Computed values

Within PBE+D3(BJ), PSe in P-3m1 (uniaxial strain ∥ [11-20]: +2.25%) is found to have a mean transverse strain of -0.758 %.
TiSn3S7Se in P3m1 (uniaxial strain ∥ [1-100]: -1.6%) was studied in PBE+D3(BJ), where its mean transverse strain equals 0.397 %.
Ru4Ge3C in R3 (uniaxial strain ∥ [0001]: +0.5%) was studied in PBE, where its mean transverse strain equals -0.111 %.
Within PBEsol, TiNi4As2 in P42/mnm (uniaxial strain ∥ [110]: +1.5%) is found to have a mean transverse strain of -0.479 %.